Computed values

compound & case & functional & piezoelectric constant e33 [C/m2] & piezoelectric constant e31 [C/m2] & piezoelectric constant e15 [C/m2] & effective thin-film piezoelectric coefficient e31,f [C/m2] \\
\hline
wurtzite Al0.67Sc0.33N with compensating vacancies on 2.08% of the cation sites and compensating vacancies on 2.08% of the N sites & stress-free, one quasi-random Al31Sc16N47 cell, single domain & HSE06 & 2.63 & -0.64 & -0.20 & -2.46 \\